Computed values

1. Hf(HPO4)2·H2O (P21/c): r2SCAN+rVV10 average on-site harmonic force constant for hafnium 423 N/m, average on-site harmonic force constant for hydrogen 259 N/m, average on-site harmonic force constant for phosphorus 1050 N/m, average on-site harmonic force constant for oxygen 421 N/m